First-principles data

hybrid DFT (HSE06) run on Al3 La1 Sc2(110) slab in P4/mmm, No. 123, 9.8 Å thin film finished: WF = 3.11 eV